formula; space group; case; functional; remark; result
La2PdIrMg4; Amm2; -; r²SCAN; -; lowest Γ-point phonon frequency excluding acoustic modes (imaginary reported as negative) 56.40 cm-1
CdGa₃Ba; I4mm; -; PBEsol; without LO-TO splitting; highest phonon wavenumber at q = 0 (without LO–TO splitting) 176 cm-1
Mo₂Ti₂CN₃; Imm2; -; r²SCAN; -; atomic volume 9.9 Å³/atom
GaMo₂C MAX phase; P6₃/mmc; -; r²SCAN; -; "basal-plane ρ_e-ph at 300 K 25.32 μΩ-cm; e-ph resistivity at 300 K (I ∥ c) 74.48 μΩ-cm; electron-phonon interaction constant lambda 0.875; electron mean free path λ (300 K) 3.175 nm"
InMn₂Hf₃; Cmmm; -; PBEsol+DMFT; -; "largest lasting magnetic moment of any d shell in the paramagnetic regime 0.522 μ_B; largest instantaneous d-shell magnetic moment 1.944 μ_B; QP mass enhancement 1.450"
Zn₂RhY₃; P4/mmm; -; PBEsol+SOC; -; near-Fermi-level density of states (DOS, window half-width ≈ 0.2 eV) 0.739 states/eV per atom
CoB; P6₃/mmc; -; optB88-vdW; -; "near-Fermi-level density of states (DOS, window half-width ≈ 0.2 eV) 0.195 states/eV per atom; average band velocity magnitude at E_F 5.361 10⁵ m/s"
AlNi; P6₃/mmc; -; HSE06; -; lowest Γ-point phonon frequency excluding acoustic modes (imaginary reported as negative) 213.3 cm-1
La₂O₂BrI; P4mm; -; rev-vdW-DF2; -; "unit-cell parameter a 4.132 Å; cell parameter along the c axis 8.325 Å; ρ_calc 6.035 g/cm^3; average nearest-neighbor distance ⟨d_NN⟩ 2.716 Å"
SrAg2S2; I41/amd; -; vdW-DF; -; calculated bandgap 1.99 eV
ZnHfO3; R3c; -; r²SCAN; -; "ρ_calc 8.399 g/cm^3; average nearest-neighbor distance ⟨d_NN⟩ 2.002 Å; unit-cell parameter a 5.282 Å; cell parameter along the c axis 14.33 Å; mean distance between the hafnium site and the 3 closest atoms 2.048 Å"
Pt₂CsFr₃H₄; Amm2; +3% biaxial strain in the (100) plane; HISS; without LO-TO splitting; highest phonon wavenumber at q = 0 (without LO–TO splitting) 1956 cm-1
Al₂In₂P₃As; P4̄m2; -; HSE06; without LO-TO splitting; highest phonon wavenumber at q = 0 (without LO–TO splitting) 425 cm-1
TaAg2In; F-43m; -; rMS-RPBEl; -; atomic volume 18.4 Å³/atom
Ga₂S₂Te; I4₁md; +1.5% uniaxial strain along [100]; r²SCAN; -; atomic volume 26.3 Å³/atom
B1 AlN; -; +1.6% uniaxial strain along [111], other dimensions held; r²SCAN; -; "average nearest-neighbor distance ⟨d_NN⟩ 2.028 Å; shortest bond length from Al to its first coordination sphere 2.028 Å; d_max from Al to its first coordination shell 2.028 Å"